| Compound | Symmetry | Theory | Remark | Result |
|---|---|---|---|---|
| Ru2GeSi | Fm-3m | PET-OMat-S (machine-learned potential) | - | G_VRH 95.32 GPa; VRH Young's modulus 250.6 GPa; elastic constant C11 440.9 GPa; elastic constant C12 117.8 GPa; elastic constant C44 65.97 GPa; νH 0.315 |
| NiPt3La3 | Imm2 | PET-OMat-S (machine-learned potential) | - | G_VRH 18.46 GPa; VRH Young's modulus 51.61 GPa; νH 0.398; polycrystalline longitudinal elastic wave velocity vl 3.210 km/s; transverse wave speed cT in a polycrystalline solid 1.322 km/s; Debye temperature ΘD from the average sound velocity 154.8 K |
| Ga4InPN3Sb | Cm | PET-OMat-S (machine-learned potential) | - | G_VRH 41.13 GPa; VRH Young's modulus 104.3 GPa; highest phonon frequency at q = 0 for the cell used in the calculation 589.8 cm⁻¹; νH 0.269; polycrystalline longitudinal elastic wave velocity vl 4.772 km/s; transverse wave speed cT in a polycrystalline solid 2.685 km/s |
| BiInS | C2/m | PET-OMat-S+D3(BJ) (machine-learned potential) | - | G_VRH 10.34 GPa; VRH Young's modulus 26.18 GPa; νH 0.266 |
| SnInAgSe4 | Imma | PET-OMAD-S (machine-learned potential) | - | G_VRH 16.67 GPa; VRH Young's modulus 45.67 GPa; highest phonon frequency at q = 0 for the cell used in the calculation 219.4 cm⁻¹; νH 0.370; polycrystalline longitudinal elastic wave velocity vl 3.632 km/s; transverse wave speed cT in a polycrystalline solid 1.652 km/s |
| Zn2Sn2P2BiSb | P1 | GGA-PBEsol | - | G_VRH 28.35 GPa; VRH Young's modulus 72.58 GPa; highest phonon frequency at q = 0 for the cell used in the calculation 333.3 cm⁻¹; energy of mixing ΔE_mix (reference states: ZnSnPSb and ZnSnPBi, both in space group Cc) 1.341 meV/atom; νH 0.280; polycrystalline longitudinal elastic wave velocity vl 3.972 km/s |
| Pt5PdCo5Ni | Cm | PET-OMat-S (machine-learned potential) | - | G_VRH 95.25 GPa; VRH Young's modulus 238.5 GPa; highest phonon frequency at q = 0 for the cell used in the calculation 234.4 cm⁻¹; νH 0.252; polycrystalline longitudinal elastic wave velocity vl 4.400 km/s; transverse wave speed cT in a polycrystalline solid 2.533 km/s |
| CuYOSe | P4/nmm | SevenNet-0 (machine-learned potential) | - | G_VRH 24.80 GPa; VRH Young's modulus 67.78 GPa; elastic constant C11 152.1 GPa; elastic constant C12 61.96 GPa; elastic constant C13 58.81 GPa; elastic constant C33 108.5 GPa |
| Cu2Co4Nb5Ta | I4/mmm | MACE-MPA-0 (machine-learned potential) | - | G_VRH 45.53 GPa; VRH Young's modulus 124.9 GPa; highest phonon frequency at q = 0 for the cell used in the calculation 193.4 cm⁻¹; energy of mixing ΔE_mix (reference states: Ta3Co2Cu and Nb3Co2Cu, both in space group P4/mmm) -11.42 meV/atom; νH 0.372; polycrystalline longitudinal elastic wave velocity vl 4.823 km/s |
| CrAgTe2 | R-3m | MACE-MPA-0 (machine-learned potential) | - | G_VRH 13.36 GPa; VRH Young's modulus 36.24 GPa; elastic constant C11 51.12 GPa; elastic constant C12 19.17 GPa; elastic constant C13 37.04 GPa; elastic constant C33 154.8 GPa |
| Bi3Rh4PS4 | R3 | MACE-MPA-0+D3(BJ) (machine-learned potential) | - | G_VRH 58.43 GPa; VRH Young's modulus 153.6 GPa; highest phonon frequency at q = 0 for the cell used in the calculation 313.2 cm⁻¹; energy of mixing ΔE_mix (reference states: RhBiS and RhPS, both in space group P213) 58.07 meV/atom; νH 0.314; polycrystalline longitudinal elastic wave velocity vl 4.885 km/s |
| FeAsO4 | Pmn21 | MACE-MPA-0 (machine-learned potential) | not the ground state | G_VRH 49.62 GPa; VRH Young's modulus 127.8 GPa; νH 0.287; polycrystalline longitudinal elastic wave velocity vl 5.999 km/s; transverse wave speed cT in a polycrystalline solid 3.277 km/s; Debye temperature ΘD from the average sound velocity 479.7 K |
| Ru5Sc6Ge | Immm | SevenNet-0 (machine-learned potential) | - | G_VRH 37.24 GPa; VRH Young's modulus 102.6 GPa; νH 0.378; polycrystalline longitudinal elastic wave velocity vl 5.199 km/s; transverse wave speed cT in a polycrystalline solid 2.306 km/s; Debye temperature ΘD from the average sound velocity 302.8 K |
| CsNaSb | I4/mmm | PET-MAD-S 1.6 (machine-learned potential) | - | G_VRH 8.96 GPa; VRH Young's modulus 21.70 GPa; elastic constant C11 34.26 GPa; elastic constant C12 -1.00 GPa; elastic constant C13 4.41 GPa; elastic constant C33 28.53 GPa |
| Zr7HfN4 | P3m1 | PET-OMAD-S (machine-learned potential) | - | G_VRH 75.24 GPa; VRH Young's modulus 192.5 GPa; highest phonon frequency at q = 0 for the cell used in the calculation 521.3 cm⁻¹; energy of mixing ΔE_mix (reference states: Hf2N and Zr2N, both in space group P-3m1) -1.372 meV/atom; νH 0.280; polycrystalline longitudinal elastic wave velocity vl 5.675 km/s |
| Ga4P2SbAs | Pm | MACE-MPA-0 (machine-learned potential) | - | G_VRH 36.32 GPa; VRH Young's modulus 92.54 GPa; highest phonon frequency at q = 0 for the cell used in the calculation 344.1 cm⁻¹; energy of mixing ΔE_mix (reference states: Ga2PSb and Ga2PAs, both in space group Pmc21) 15.29 meV/atom; νH 0.274; Vickers hardness (empirical model) 5.484 GPa |